HSE06 with spin–orbit coupling gives p-type carriers in OsSc4Cl4 in #15 a Seebeck coefficient at 900 K (doping 1e+18 per cm³) of 675 μV/K, a Seebeck coefficient at 900 K (doping 1e+19 per cm³) of 563 μV/K, a Seebeck coefficient at 900 K (doping 1e+20 per cm³) of 366 μV/K and a Seebeck coefficient at 900 K (doping 1e+21 per cm³) of 167 μV/K. r2SCAN predicts that TiSr2O3F2 in #129 (temperature: 300 K) has a median speed (heat carriers along the worst direction) of 2.7 km/s and a median lifetime (heat carriers along the worst direction) of 12 ps. r2SCAN predicts that KMnP in P4/nmm (at 600 K) has a lattice thermal conductivity (a) of 5.0 W/(m K), a lattice thermal conductivity (b) of 5.0 W/(m K) and a lattice thermal conductivity (c) of 1.1 W/(m K). r2SCAN gives SrTiSi3O9 in P-6c2 (at 300 K) a frequency below which heat is carried in 100 nm grains (50%) of 114 cm-1 and a frequency below which heat is carried in 100 nm grains (90%) of 391 cm-1. r2SCAN predicts that TaO5As in #85 (remark: without LO-TO splitting) has a top optical phonon of 990 cm-1. r2SCAN gives Sn3Ba4O10 in #64 a highest polar longitudinal frequency of 791 cm-1. r2SCAN gives Hf2Si in #140 (temperature: 300 K) a median free path (heat carriers) of 220 nm, a median speed (heat carriers) of 2.2 km/s and a median lifetime (heat carriers) of 110 ps. r²SCAN+U predicts that Ti2FeO5 in #15 has a rms displacement along one axis at 0 K (Fe) of 0.042 Å, a rms displacement along one axis at 0 K (Ti) of 0.040 Å and a rms displacement along one axis at 0 K (O) of 0.055 Å.